Y₃Ta₆ON₁₁ in Amm2, #38, two dopants in close proximity by r2SCAN+rVV10+SOC → DOS near E_F (about ±0.4 eV) 0.180 states/eV per atom